[r²SCAN] Sr4Cu6AlGa [Fmm2], on the lattice of Sr4Au6AlGa: average nearest-neighbor distance ⟨dNN⟩ = 2.866 Å, average of the 3 shortest interatomic distances from the Cu site = 2.694 Å
[r²SCAN] α-titanium aluminum carbide 312, +4.5% shear, axes [1-100] and [0001]: average nearest-neighbor distance ⟨dNN⟩ = 2.204 Å, shortest Al nearest-neighbour distance = 2.814 Å, longest Al bond length in the first coordination shell = 3.070 Å
[r²SCAN] HgSnSTe [P4/mmm], on the lattice of PbSnSTe: average nearest-neighbor distance ⟨dNN⟩ = 3.093 Å, average of the 6 shortest interatomic distances from the Hg site = 3.103 Å
[r²SCAN] Ag1 Al1 Cu1 Ni1 [Pmmm, #47], +3% (001) biaxial strain, out-of-plane dimension fixed: average nearest-neighbor distance ⟨dNN⟩ = 2.660 Å, shortest Ni nearest-neighbour distance = 2.660 Å, longest Ni bond length in the first coordination shell = 2.775 Å
[HSE] Hg1 Mg2 S1 Se2 [Cmc21, #36], at the lattice parameters of Cd2HgSSe2: average nearest-neighbor distance ⟨dNN⟩ = 2.571 Å, average of the 4 shortest interatomic distances from the Mg site = 2.606 Å
[r²SCAN] Cr1 Ti5 [Cmmm, #65], +3% shear, axes [001] and [010]: average nearest-neighbor distance ⟨dNN⟩ = 2.596 Å, shortest Ti nearest-neighbour distance = 2.416 Å, longest Ti bond length in the first coordination shell = 3.387 Å
[r²SCAN] Ti2ZnN MAX phase, +2.25% shear, axes [0001] and [11-20]: average nearest-neighbor distance ⟨dNN⟩ = 2.243 Å, shortest Zn nearest-neighbour distance = 2.771 Å, longest Zn bond length in the first coordination shell = 3.009 Å
[GGA-PBEsol] Ca2 Ga3 Ge1 N4 Sr2 [Pm, #6], at the lattice parameters of Sr2Ca2Si3GeN4: average nearest-neighbor distance ⟨dNN⟩ = 1.996 Å, average distance from the Ga site to the atoms in its nearest-neighbour shell = 1.820 Å
[GGA-PBEsol] WIr2Co [I4/mmm], spins up-down-up-down: average nearest-neighbor distance ⟨dNN⟩ = 2.667 Å
[GGA-PBEsol] Ag1 I1 Ni2 O6 [R3, #146] (remark: not the ground state): average nearest-neighbor distance ⟨dNN⟩ = 1.992 Å
[GGA-PBEsol] Fe2 Ni5 Pd2 [C2/m, #12], +3% (010) biaxial strain, out-of-plane dimension fixed: average nearest-neighbor distance ⟨dNN⟩ = 2.508 Å, shortest Fe nearest-neighbour distance = 2.463 Å, longest Fe bond length in the first coordination shell = 2.758 Å
[GGA-PBEsol] LiMnAs [P4/nmm], +1% biaxial strain in the (100) plane, other dimensions held: average nearest-neighbor distance ⟨dNN⟩ = 2.525 Å, shortest Mn nearest-neighbour distance = 2.478 Å, longest Mn bond length in the first coordination shell = 2.483 Å
[GGA-PBEsol] Mn1 Ni1 Pd1 Pt1 [Pmmm, #47], at the lattice parameters of MnCoPtNi: average nearest-neighbor distance ⟨dNN⟩ = 2.550 Å, average of the 12 shortest interatomic distances from the Pd site = 2.564 Å
[rVV10] TiVSn2S8 [P-3m1], -3.6% biaxial strain in the (0001) plane, other dimensions held: average nearest-neighbor distance ⟨dNN⟩ = 2.486 Å, shortest V nearest-neighbour distance = 2.416 Å, longest V bond length in the first coordination shell = 2.416 Å
[r²SCAN] Al1 As4 Ga5 P2 [Pmm2, #25], +5.4% shear, axes [010] and [001]: average nearest-neighbor distance ⟨dNN⟩ = 2.391 Å, shortest Ga nearest-neighbour distance = 2.359 Å, longest Ga bond length in the first coordination shell = 2.477 Å
[r²SCAN] Pb1 S3 Sn2 [P-3m1, #164], at the lattice parameters of PbSn2Se3: average nearest-neighbor distance ⟨dNN⟩ = 3.027 Å, average of the 6 shortest interatomic distances from the S site = 3.038 Å
[r²SCAN] Hf1 O5 W1 [Cm, #8], at the lattice parameters of TiWO5: average nearest-neighbor distance ⟨dNN⟩ = 1.854 Å, average distance from the Hf site to the atoms in its nearest-neighbour shell = 1.919 Å
[r²SCAN] Ba2 Cu3 In9 Sr1 [Fmm2, #42], at the lattice parameters of Ba2SrAu3In9: average nearest-neighbor distance ⟨dNN⟩ = 2.898 Å, average of the 5 shortest interatomic distances from the Cu site = 2.741 Å
[r²SCAN] In5 Pd1 [P4/mmm, #123], +1.5% [110] uniaxial strain, lateral dimensions fixed: average nearest-neighbor distance ⟨dNN⟩ = 2.841 Å, shortest In nearest-neighbour distance = 2.799 Å, longest In bond length in the first coordination shell = 3.313 Å
[r²SCAN] N10 Ta3 V3 [Amm2, #38], +1% (001) biaxial strain, out-of-plane dimension fixed: average nearest-neighbor distance ⟨dNN⟩ = 1.909 Å, shortest Ta nearest-neighbour distance = 2.003 Å, longest Ta bond length in the first coordination shell = 2.162 Å
[HSE] Ag4 Cl5 Cu1 [R3m, #160], +2.4% (0001) biaxial strain, out-of-plane dimension fixed: average nearest-neighbor distance ⟨dNN⟩ = 2.562 Å, shortest Cl nearest-neighbour distance = 2.363 Å, longest Cl bond length in the first coordination shell = 2.642 Å
[r²SCAN] Ti5Al2C3 MAX phase, +2% (11-20) biaxial strain, out-of-plane dimension fixed: average nearest-neighbor distance ⟨dNN⟩ = 2.277 Å, shortest Ti nearest-neighbour distance = 2.078 Å, longest Ti bond length in the first coordination shell = 2.231 Å
[r²SCAN+D3(BJ)] Ga2 In2 Se3 Te3 [Cm, #8], at the lattice parameters of In2Ga2Te3S3: average nearest-neighbor distance ⟨dNN⟩ = 2.548 Å, average distance from the Se site to the atoms in its nearest-neighbour shell = 2.501 Å
[r²SCAN] Al4 Ga1 N1 P4 [Imm2, #44], +2% [001] uniaxial strain, lateral dimensions fixed: average nearest-neighbor distance ⟨dNN⟩ = 2.199 Å, shortest Ga nearest-neighbour distance = 2.193 Å, longest Ga bond length in the first coordination shell = 2.376 Å